Compound  Space group  System  Functional  Remark  Result
Cr monomer on Au(111)  -  -  transition-state theory on RPBE with r2SCAN+rVV10's prefactor  the same calculation in r2SCAN+rVV10 missed its lab check on barriers; only a scale, as the barrier is under 3 kT  k$_{hop}$ per path along the easiest direction (T = 25 °C) 3.7e+11 s⁻¹; k$_{hop}$ per path along the easiest direction (T = 100 °C) 5.3e+11 s⁻¹; k$_{hop}$ per path along the easiest direction (T = 250 °C) 7.9e+11 s⁻¹; k$_{hop}$ per path along the easiest direction (T = 400 °C) 9.9e+11 s⁻¹
BaF2  Fm-3m  fluorite-type structure, in shear on (001) along [110], other stresses relaxed  r2SCAN meta-GGA  -  strain normal to the shear plane at 1.4% shear strain 0.0 %; strain normal to the shear plane at 3.5% shear strain 0.0 %; strain normal to the shear plane at 7% shear strain 0.1 %; strain normal to the shear plane at 10.5% shear strain 0.2 %; strain normal to the shear plane at 14% shear strain 0.4 %; strain normal to the shear plane at 17.5% shear strain 0.7 %